Calculated properties

| crystal | symmetry | system | functional | remark | result |
|---|---|---|---|---|---|
| m-hafnium dioxide | - | Nb_Hf defect, direction-averaged, q = +1, n_def = 1e20 cm⁻³, carrier-phonon scattering not included | r2SCAN + T-matrix and Boltzmann transport | this method missed its lab check on dopants that give free carriers; the defect's scattering is probably a little low; the host's anharmonic force constants fit less well than usual | phonon thermal conductivity kph at room temperature for a Casimir length of 20 nm 5.17 W/(m K); phonon thermal conductivity kph at room temperature for a Casimir length of 100 nm 8.04 W/(m K); phonon thermal conductivity kph at room temperature for a Casimir length of 1000 nm 11.1 W/(m K) |
| amorphous InGaZnO4 of low density (4.75 g/cm³) | - | O atom (bonded to 1 In, 1 Ga and 1 Zn; 3.69 Å from the defect) at an O vacancy holding one H (charge +1; as H on metal; the missing O was bonded to 3 In; nearest metals In at 2.0 Å, In at 2.2 Å, In at 2.3 Å, Ga at 3.2 Å and Zn at 3.6 Å) | HSE06 on r2SCAN geometries | such values missed their lab check; a learned potential made the glass | ¹⁷O NMR quadrupolar coupling parameter C_Q 3.94 MHz |
| diamond-cubic Ge | Fd-3m | Si on Ge's site next to Sn on Ge's site, at the measured lattice, charge 0, C3v symmetry, atom: the defect's Si, with 3 Ge and 1 Sn as neighbours | DFT-r2SCAN | - | Einstein frequency along the stiffest axis (all other atoms fixed) 353 cm⁻¹; Einstein wavenumber along the intermediate principal axis (all other atoms fixed) 353 cm⁻¹; Einstein wavenumber along the softest principal axis (all other atoms fixed) 352 cm⁻¹ |
| β-Si3N4(0001) with 6.0 NH2 and 6.0 NH per nm² | - | surface N atom (bonded to Si, and to W of the adsorbate; accepting an H bond from N; level with the adsorbate-free surface's top heavy atom) beside the adsorbed product of the step N-WF5* + NH3 → N-WF4(NH2)* + HF (earlier: WF6 binds at N-H and loses F as HF), coverage 0.67 per nm² | r2SCAN+rVV10 | the product may have lower forms | N–Si bond length 1.72 Å; substrate–adsorbate bond distance d(N–W) 1.79 Å; accepted H-bond length (H···acceptor, N donor) 1.85 Å |